Task: estimate the r2SCAN result for LiCu2MgAlTe4 (space group Pnma).
Answer: formation energy from the elements -0.59 eV per atom

Q: What does r2SCAN give for Ni3Sb (space group I4/mmm)?
A: The magnetic moment per atom is 0.01 Bohr magnetons per atom.

Q: What does r2SCAN+U give for PdTi16V7O40 (space group P-1)?
A: The calculated density is 4.50 g/cm3 and the decomposition energy (negative if stable) is 58 meV per atom.

Task: estimate the r2SCAN+rVV10 result for the Au3In(0001) surface (space group P63/mmc).
Answer: vacuum work function 4.85 eV

Task: estimate the HSE06 result for Cd2ZnTeSe2 (space group P3m1).
Answer: calculated direct band gap 0.81 eV and calculated band gap with SOC 0.51 eV

Q: What does r2SCAN+rVV10 give for Cs6ScSb3 (space group P21/m)?
A: The magnetic moment per atom is 0.00 Bohr magnetons per atom.

Task: estimate the r2SCAN result for Pt4CuAl (space group P2/m).
Answer: magnetic moment per atom 0.00 Bohr magnetons per atom

Q: What does r2SCAN give for Ta2Nb2C3As2 (space group R-3m)?
A: The formation energy from the elements is -0.52 eV per atom.

Q: What does LDA give for the V2Re(1 0 3) surface (space group I4/mmm)?
A: The vacuum work function is 5.01 eV.

Q: What does an estimate of Ce³⁺'s light (r2SCAN+U ΔSCF and a learned potential's force constants, scaled to measurement) give for Ba3HfO5 (space group I4/mcm) (remark: in a strongly distorted host)?
A: The estimated photon energy of 5d → 4f emission from trivalent cerium is 2.17 eV.

Task: estimate the r2SCAN result for TlLa4AlTiTa4O20 (space group P21).
Answer: calculated density 7.60 g/cm3, decomposition energy (negative if stable) 75 meV per atom and E_coh 6.98 eV per atom

Q: What does r2SCAN give for CaCu5-type ThNi5?
A: The rms group velocity of electrons at the Fermi energy is 2.98 10⁵ m/s, the plasma frequency ωp along a is 3.43 eV, the intraband plasma frequency for b-axis polarisation is 3.43 eV and the c-axis plasma energy ħω_p is 4.09 eV.

Task: estimate the r2SCAN result for ordered In0.5GaAl0.5O3 (space group C2/c).
Answer: r2SCAN high-frequency relative permittivity 3.65

Q: What does PBEsol give for Ta2WAu (space group P4/nmm)?
A: The calculated density is 18.28 g/cm3, the decomposition energy (negative if stable) is 23 meV per atom and the density of states at the Fermi energy is 0.56 per eV per atom.

Task: estimate the r2SCAN result for KTiON (space group Pca21).
Answer: formation energy from the elements -2.00 eV per atom

Q: What does r2SCAN give for Na9Ir8O24 (space group R-3)?
A: The magnetic moment per atom is 0.07 Bohr magnetons per atom.